harmonic transition-state theory on optB88-vdW//rev-vdW-DF2 run on the reaction HCHO* → CH2* + O* on Mo(110) precovered with 12.5 CO per nm², 1.12 nm² cell (remark: the same calculation in rev-vdW-DF2 missed its lab check on clean surfaces' barriers; any barrier to entering the layer is left out) finished: log10 of the reactive sticking probability at 300 °C, assuming no blocking by the layer = -5.9
harmonic transition-state theory on RPBE//rev-vdW-DF2 run on the reaction HCHO* → HCO* + H* on Ru(0001) precovered with 1.3 PhEt per nm², 1.59 nm² cell, PhEt: ethylbenzene (remark: any barrier to entering the layer is left out) finished: log10 of the reactive sticking probability at 300 °C, assuming no blocking by the layer = -0.2
harmonic transition-state theory on optB88-vdW//rev-vdW-DF2 run on reaction Ni(tmeda)Cl2* → Ni(tmeda)Cl* + Cl* on Ni/Si-terminated NiSi(111) precovered with 3.9 I per nm², 1.54 nm² cell, tmeda: tetramethylethylenediamine (remark: the same calculation in rev-vdW-DF2 missed its lab check on clean surfaces' barriers; any barrier to entering the layer is left out; may be too fast, as any rise to the separated fragments isn't counted) finished: log10 of the reactive sticking probability at 300 °C, assuming no blocking by the layer = 0.0
harmonic transition-state theory on optB88-vdW//rev-vdW-DF2 run on the reaction RhF6* → RhF5* + F* on Rh(111) precovered with 7.9 CO per nm², 1.01 nm² cell (remark: the same calculation in rev-vdW-DF2 missed its lab check on clean surfaces' barriers; any barrier to entering the layer is left out; may be too fast, as any rise to the separated fragments isn't counted) finished: log10 of the reactive sticking probability at 300 °C, assuming no blocking by the layer = 0.0